Simulation summary

one added water molecule (whole or as two hydroxyls) in amorphous In-Ga-Zn oxide (In:Ga:Zn = 1:1:2), at a site beside a void where it rests at charge 0 as two hydroxyls, with O bonded to Zn at 2.06 Å, Zn at 2.08 Å, In at 2.18 Å, and O bonded to Ga at 1.90 Å, Zn at 2.07 Å, Fermi level at the conduction band minimum, against water vapour
functional: r2SCAN meta-GGA
remark: a learned potential made the glass; not checked against measurements, and a related check on crystals missed; without dispersion; one site in one model
formation energy (charge 0): -1.75 eV

CH2OH adsorbed on the Mo(321) surface precovered with 10.8 × 10^14 F atoms/cm², simulation cell of 1.11 nm² in the surface plane
functional: RPBE//rev-vdW-DF2
remark: the same calculation in rev-vdW-DF2 missed its lab check on clean surfaces
formation energy (against CH4(g), H2O(g) and H2(g)): 2.33 eV
change in adsorption energy from the clean surface (positive if weaker): 1.35 eV

Ti(CH3)Cp2 adsorbed on N/Ti-terminated TiN(100)
functional: RPBE//rev-vdW-DF2
remark: the same calculation in rev-vdW-DF2 missed its lab check
formation energy (against Ti(s), CH4(g) and H2(g)): 13.35 eV

Hf(CH3)Cp2 adsorbed on Si-terminated HfSi(210) (axes b < c < a)
functional: optB88-vdW//rev-vdW-DF2
remark: the same calculation in rev-vdW-DF2 missed its lab check
formation energy (against Hf(s), CH4(g) and H2(g)): 8.75 eV

Ni(EtCp) adsorbed on Ni/Si-terminated NiSi(111) precovered with 1.3 (EtCp) per nm², simulation cell of 1.54 nm² in the surface plane
functional: r2SCAN+rVV10//rev-vdW-DF2
remark: the same calculation in rev-vdW-DF2 missed its lab check on clean surfaces
formation energy (against Ni(s), CH4(g) and H2(g)): 6.01 eV

OH adsorbed on Al/Cu-terminated η2-CuAl(001) (axes b < c < a)
functional: optB88-vdW//rev-vdW-DF2
remark: the same calculation in rev-vdW-DF2 missed its lab check
formation energy (against H2O(g) and H2(g)): -1.57 eV

CH3NCHCCH2 on the (101) face of Al/Cu-terminated θ-CuAl2
functional: r2SCAN+rVV10//rev-vdW-DF2
remark: the same calculation in rev-vdW-DF2 missed its lab check
formation energy (against CH4(g), NH3(g) and H2(g)): 4.30 eV

interstitial F in amorphous InGaZnO4 of low density (4.75 g/cm³), at a site where it rests at charge -1 as a fluoride ion, with F bonded to Zn at 1.96 Å, Zn at 2.29 Å, Fermi level at the conduction band minimum, against ½F2
functional: HISS
remark: a learned potential made the glass; not checked against measurements; one site in one model
formation energy (charge -1): -4.25 eV

V_Ga near the interface of pseudomorphic Al0.5Ga0.5N on GaN(0001), 1.6 Å into the Al0.5Ga0.5N from interface 1, the Ga face, (0001), of GaN against Al0.5Ga0.5N, at a site bonded to 4 N, Fermi level at the VBM of GaN, against α-Ga
functional: HISS
remark: one site in one model; the defect moves or rebonds away from this site; a hybrid's energy for a metal is a doubtful reference; not checked against measurements
formation energy (charge +3): 5.03 eV
formation energy (charge +2): 6.31 eV

O vacancy near the SiO2/4H-SiC(1-100) interface, 2.0 Å into the amorphous SiO2 from interface 1, at a site bonded to 2 Si, Fermi level at the VBM of 4H-SiC, against O2 molecules
functional: HSE06 hybrid DFT
remark: one site in one model; the carrier is trapped on other atoms nearby; not checked against measurements
formation energy (charge -1): 8.72 eV

W on Ga's site near the interface of amorphous Al2O3 on amorphous InGa3Zn2O8, 0.6 Å into the amorphous InGa3Zn2O8 from interface 1, at a site bonded to 4 O, Fermi level at the VBM of amorphous InGa3Zn2O8, against bcc W and α-Ga
functional: HSE06 hybrid DFT
remark: one site in one model; includes a wider rearrangement of the stack; a hybrid's energy for a metal is a doubtful reference; not checked against measurements
formation energy (charge +1): -1.80 eV

interstitial H near the interface of HfO2 on GaAs(110), 1.7 Å into the amorphous HfO2 from interface 2, the lower (110) face of GaAs against HfO2, bonded to 1 O at charge +1, bonded to 1 Ga + 1 Hf at charge -1, Fermi level at the VBM of GaAs, against H2 molecules
functional: HSE06 hybrid DFT
remark: one site in one model; the H stays a proton, with its electrons on the stack's own atoms; not checked against measurements
formation energy (charge 0): 0.98 eV